Simulation summary

[r2SCAN] BiCuS2 (R-3m, rhombohedral), (11-20) facet, 10.4 Å thick film: mean distance to the nearest neighbour = 2.260 Å, distance between the film's outermost nuclei = 8.130 Å, shortest distance between two atoms = 2.112 Å
[rev-vdW-DF2] ClInS4Sb2 (C2/m, monoclinic): energy of formation = -0.6 eV/atom
[mBEEF] Ca4F4STe (Cmmm, orthorhombic): calculated band gap = 3.1 eV
[r2SCAN+rVV10] FePtSc2 (P4/mmm, tetragonal), (110) facet, 9.0 Å thick film: surface energy = 1.6 J/m2
[PBEsol] Al3FeSi2Zr3 (P-62m, hexagonal), (10-10) facet, 17.1 Å thick film: work function = 3.7 eV
[HSE12] SiZr2 (I4/mcm, tetragonal): density of states within about 0.4 eV of the Fermi level = 0.331 states/eV per atom
[PET-OMat-S (machine-learned potential)] Al3GaS4Se2 (Cm, monoclinic): transverse speed of sound in a polycrystal = 2.724 km/s, elastic Debye temperature = 304.7 K
[SevenNet-0 (machine-learned potential)] Br6CsPbTl (P312, trigonal): shear modulus (Hill average) = 5.70 GPa, Young's modulus (Hill average) = 14.99 GPa, elastic constant C11 = 24.59 GPa, elastic constant C12 = 10.66 GPa, elastic constant C13 = 8.69 GPa, elastic constant C33 = 18.14 GPa
[r2SCAN] Pb4SnTe6Zn (P1, triclinic), neutral lead monovacancy (V_{Pb}) (site 3 of 4), 36-site supercell, all Δμ = 0 relative to the elemental phases (remark: doubtful: it includes the strain energy of another functional's geometry): defect formation energy = 1.5 eV
[PBEsol] Br2CdCl2Rb2 (I4/mmm, tetragonal), neutral copper at an interstitial site (Cu_{i}), 35-site supercell, all Δμ = 0 relative to the elemental phases: defect formation energy = 2.0 eV
[DD-PBE0] monoclinic WO3 (P21/c), Zn substituting for W (site 2 of 2), 1 in 8 (remark: doubtful: the run may have ended in a false, metastable or unconverged electronic or spin state): calculated widest gap near the Fermi level = 0.582 eV, calculated gap between filled and empty levels = 0.000 eV, net spin moment of the cell = 4 μB, largest spin moment on one atom = 0.926 μB; vs measured: undoped WO3 (P21/c): band gap = 2.8 eV (approximate)
[LDA] HfSSe3Sn (Pm, monoclinic), atomically thin sheet, 3-layer: density of states within about 0.2 eV of the Fermi level = 0.239 states/eV per atom
[WC] full-Heusler NbNi2Sn, substitutional indium on the tin site (In_{Sn}), site fraction 1/8: density of states within about 0.4 eV of the Fermi level = 0.675 states/eV per atom
[HSE06] N4Ta3W (C2, monoclinic): calculated band gap = 0.0 eV
[SCAN] C3GeSi2 (Cm, monoclinic) (remark: doubtful: it includes the strain energy of another functional's geometry): energy of mixing from SiC and GeC in the P63mc structure = 8.676 meV/atom
[PBEsol] orthorhombic Cu2GeSe3 (Imm2, orthorhombic), substitutional antimony on the selenium site (Sb_{Se}) (next to 3 Cu and 1 Ge), site fraction 1/15 (remark: doubtful: it relaxed to a cell whose proportions differ from the given one's by over 8%): density of states within about 0.4 eV of the Fermi level = 0.258 states/eV per atom
[LDA] IrCo4 (I4/mmm), (001) surface, 8.5 Å film: net moment = 1.2 μB/atom
[HSE06] Hf6CuAs2 (P31m), neutral As vacancy, 27-atom cell, from the pure elements (remark: doubtful: it includes the strain energy of another functional's geometry): defect formation energy = 4.9 eV
[r2SCAN] CdSbSe2I (C2/m), neutral I vacancy, 30-atom cell: calculated widest gap near the Fermi level = 1.341 eV, calculated gap between filled and empty levels = 0.000 eV
[PET-OMAD-S (machine-learned potential)] Al2HfIn2Ti3 (I4mm, tetragonal): volume = 18 Å³/atom
[LDA] ε-InSe (P-6m2, hexagonal), substitutional chromium on the indium site (Cr_{In}) (site 1 of 2), 25% Cr substitution (remark: doubtful): net spin moment of the cell = 0.000 μB, largest spin moment on one atom = 0.000 μB
[PBEsol] Cl3CoK, slab model of the (10-10) surface, thickness ≈ 12 Å, indices referred to the ordered cell, Rb substituted for the outermost K: density of states within about 0.2 eV of the Fermi level = 0.854 states/eV per atom, spin polarisation near the Fermi level = -94.41 %, largest spin moment on one atom = 2.450 μB
[PBEsol] AlCoFe4 (P4/mmm, tetragonal): elastic constant C13 = 156.2 GPa, elastic constant C33 = 310.9 GPa, elastic constant C44 = 141.5 GPa, largest spin moment on one atom = 2.409 μB, Poisson's ratio (Hill average) = 0.264, longitudinal speed of sound in a polycrystal = 6.677 km/s
[LDA] BaMnP2S8 (P-3, trigonal), (10-10) facet, 10.0 Å thick film: largest spin moment on one atom = 3.180 μB
[HSEsol] MgCdTe2 (Cm), Sb substituting for Cd (site 1 of 2), 1 in 12: calculated widest gap near the Fermi level = 1.151 eV, calculated gap between filled and empty levels = 1.151 eV, net spin moment of the cell = 1 μB, largest spin moment on one atom = 0.407 μB
[r2SCAN] Ga3PAs2 (C222), Sn substituting for Ga (next to 2 As and 2 P), 8.33% Sn: lattice constant a = 5.667 Å, lattice constant b = 16.87 Å, lattice constant c = 5.671 Å, mean distance from the doped site to its 4 nearest neighbours = 2.589 Å, change in volume per atom = 3.252 %
[r2SCAN] Al4Ga3N7 (C2/m, monoclinic), neutral gallium monovacancy (V_{Ga}) (site 2 of 2), calculated in a cell of 42 atoms: mean outward shift of the defect site's first shell of neighbours = 0.096 Å, largest shift of a host atom = 0.110 Å
[LDA] CoLa6PtRh2 (R3, rhombohedral), neutral hydrogen at an interstitial site (H_{i}), 30-site supercell, all Δμ = 0 relative to the elemental phases (remark: doubtful: it includes the strain energy of another functional's geometry): defect formation energy = -0.7 eV
[r2SCAN+D3(BJ)] Cd3ZnS4 (Amm2), neutral Cd vacancy (site 1 of 2), 32-atom cell (remark: doubtful: the moment doesn't fit the electron count, so bands are partly filled on this k-mesh): net spin moment of the cell = 1.605 μB, largest spin moment on one atom = 0.262 μB
[r2SCAN] As3Cu4GeSr2 (P-4m2, tetragonal), neutral arsenic interstitial (As_{i}), calculated in a cell of 30 atoms: largest shift of a host atom = 1.081 Å
[PBEsol] ZrZn3 (P63/mmc), (0001) surface, 4.3 Å film: work function = 4.4 eV
[r2SCAN+D3(BJ)] monoclinic F6Na3Sc, (001) facet, 4.1 Å thick film: surface energy = 0.6 J/m2